Calculated properties

monoclinic niobium iridium silicide (Nb₂IrSi₂) (C2/m, #12) was studied in PBEsol, where its density of states within about 0.4 eV of the Fermi energy equals 0.475 states/eV per atom.
Co on the vanadium site (12-fold site) in monoclinic LaVOSe₂ (C2/m, #12) (1 in every 6 substituted) was studied in SOGGA, where its density of states within about 0.4 eV of the Fermi energy equals 0.662 states/eV per atom, its spin polarization P close to the Fermi level equals 60.59 %, its total spin moment m_s of the cell equals 11.41 Bohr magnetons and its largest on-site spin moment equals 2.072 Bohr magnetons.
As on the Ge site in trigonal GaGeSb (P3̄m1, #164) (1 in every 8 substituted) was studied in PBEsol, where its density of states within about 0.4 eV of the Fermi energy equals 0.154 states/eV per atom.
Ni substituting for Co in Ta2Co (I4/mcm) (1 in 8) was studied in LDA, where its density of states within about 0.4 eV of the Fermi energy equals 0.925 states/eV per atom.
Neutral interstitial H in cubic intermetallic MgPt₆Pd (Fm3̄m, #225) (calculated in a cell of 32 atoms) was studied in r2SCAN, where its density of states within about 0.4 eV of the Fermi energy equals 0.892 states/eV per atom.
Within SOGGA, O on the N site (next to 6 Ta) in trigonal Ta₂Nb₂CN₃ (P3̄m1, #164) (with 16.7% oxygen) is found to have a density of states within about 0.4 eV of the Fermi energy of 0.380 states/eV per atom.
Within PBEsol, hexagonal intermetallic Hf₃Co₂Au₃ (P6̄2m, #189) is found to have a density of states within about 0.4 eV of the Fermi energy of 0.647 states/eV per atom.
trigonal Ta₄NbCN₄ (P3m1, #156) was studied in LAK, where its density of states within about 0.4 eV of the Fermi energy equals 0.298 states/eV per atom.
Within r²SCAN+rVV10, orthorhombic intermetallic Co₂AgNi₆Cu₆ (Fmm2, #42) is found to have a density of states within about 0.4 eV of the Fermi energy of 0.783 states/eV per atom, a spin polarization P close to the Fermi level of -61.03 % and a largest on-site spin moment of 2.009 Bohr magnetons.
Within r²SCAN+SOC, NbO-type molybdenum mononitride is found to have a density of states within about 0.4 eV of the Fermi energy of 0.352 states/eV per atom.
Si on the In site (8-fold site) in monoclinic intermetallic Ca₃Zn₈In₃ (C2/m, #12) (1 in every 6 substituted) was studied in MVS, where its density of states within about 0.4 eV of the Fermi energy equals 0.354 states/eV per atom.
tetragonal magnesium scandium silicide (MgSc₂Si₂) (P4/mbm, #127) was studied in r2SCAN, where its density of states within about 0.4 eV of the Fermi energy equals 0.344 states/eV per atom.
Within r2SCAN, Sb on the P site in hexagonal HfZrAsP (P6₃mc, #186) (1 in every 8 substituted) is found to have a density of states within about 0.4 eV of the Fermi energy of 0.288 states/eV per atom.
Within r²SCAN+D3(BJ)-ATM, tetragonal tantalum germanide (Ta₂Ge) (I4/mcm, #140) is found to have a density of states within about 0.4 eV of the Fermi energy of 0.555 states/eV per atom.
A neutral Pt antisite on the Ca site in tetragonal calcium platinum oxide (CaPt₂O₄) (P4₂/mmc, #131) (calculated in a cell of 28 atoms) was studied in PBEsol, where its density of states within about 0.4 eV of the Fermi energy equals 0.542 states/eV per atom.
Within optB88-vdW, Fe5Pt6Ni (Cmmm) is found to have a density of states within about 0.4 eV of the Fermi energy of 0.854 states/eV per atom, a spin polarization P close to the Fermi level of -49.59 % and a largest on-site spin moment of 3.054 Bohr magnetons.
S substituting for C (site 1 of 3) in Hf3Zr2C3N2 (Cm) (1 in 9) was studied in r2SCAN, where its density of states within about 0.4 eV of the Fermi energy equals 0.197 states/eV per atom.
Within r2SCAN, Ag on the Pd site (site 2 of 4) in tetragonal intermetallic Pd₉Au₂Zn (P4/mmm, #123) (1 in every 36 substituted) is found to have a density of states within about 0.4 eV of the Fermi energy of 0.952 states/eV per atom.
Within HSE06, a neutral vacant Ge site in tetragonal SrRhGeSi₂ (I4mm, #107) (calculated in a cell of 25 atoms) is found to have a density of states within about 0.4 eV of the Fermi energy of 0.337 states/eV per atom.
Cl on the N site (site 1 of 3) in trigonal HfZrCN (P3m1, #156) (1 in every 9 substituted) was studied in rMS-RPBEl, where its density of states within about 0.4 eV of the Fermi energy equals 0.252 states/eV per atom.
Within WC, La on the Ba site (9-fold site) in tetragonal intermetallic Ba₂CaAu (P4mm, #99) (1 in every 16 substituted) is found to have a density of states within about 0.4 eV of the Fermi energy of 0.947 states/eV per atom.
Within r2SCAN, Sr3LaMgIn3 (R3m) is found to have a density of states within about 0.4 eV of the Fermi energy of 0.610 states/eV per atom and a mixing energy relative to La₄MgIn₃ and Sr₄MgIn₃ in the R3̄m structure of 11.60 meV atom⁻¹.
Within r²SCAN+D3(BJ)-ATM, a neutral vacant Se site (site 1 of 2) in monoclinic Cd₄SSe₃ (C2/m, #12) (calculated in a cell of 32 atoms) is found to have a density of states within about 0.4 eV of the Fermi energy of 0.110 states/eV per atom.
A neutral Ti antisite on the W site in orthorhombic titanium tungsten boride (TiWB₂) (Pmc2₁, #26) (calculated in a cell of 32 atoms) was studied in HSE06, where its density of states within about 0.4 eV of the Fermi energy equals 0.178 states/eV per atom.
Within HISS, tetragonal intermetallic Ca₂Cu₃ZnGa₄ (P4̄m2, #115) is found to have a density of states within about 0.4 eV of the Fermi energy of 0.313 states/eV per atom.
Within rev-vdW-DF2, Nb substituting for Mo (next to 6 Ge and 4 Si) in WMo2Ge3Si3 (Cm) (1 in 6) is found to have a density of states within about 0.4 eV of the Fermi energy of 0.229 states/eV per atom.
Neutral interstitial F in monoclinic Hf₂Pt₂Se₅Te₃ (Pm, #6) (calculated in a cell of 24 atoms) was studied in rVV10, where its density of states within about 0.4 eV of the Fermi energy equals 0.263 states/eV per atom.
orthorhombic indium palladium antimonide (InPd₄Sb₃) (Imm2, #44) was studied in r2SCAN, where its density of states within about 0.4 eV of the Fermi energy equals 0.417 states/eV per atom, its G_H equals 32.60 GPa, its modulus of elasticity (Hill average) equals 89.40 GPa, its ν_H equals 0.371, its aggregate compressional wave velocity V_P equals 4.152 km/s and its polycrystalline shear wave velocity equals 1.879 km/s.
Ru substituting for Al in PdAl2 (Fm-3m) (1 in 32) was studied in r2SCAN (remark: doubtful), where its density of states within about 0.4 eV of the Fermi energy equals 0.382 states/eV per atom.
Within HSEsol, C on the B site in tetragonal scandium rhodium copper boride (Sc₂Rh₅CuB₂) (P4/mbm, #127) (1 in every 8 substituted) is found to have a density of states within about 0.4 eV of the Fermi energy of 0.318 states/eV per atom.
Sb substituting for Sn (next to 1 Ge and 3 Sn) in Sn3Ge7Si2 (P3m1) (1 in 9) was studied in r2SCAN, where its density of states within about 0.4 eV of the Fermi energy equals 0.206 states/eV per atom.
trigonal TaPtSSe₃ (P3m1, #156) was studied in HSE06+D3(BJ), where its density of states within about 0.4 eV of the Fermi energy equals 0.251 states/eV per atom.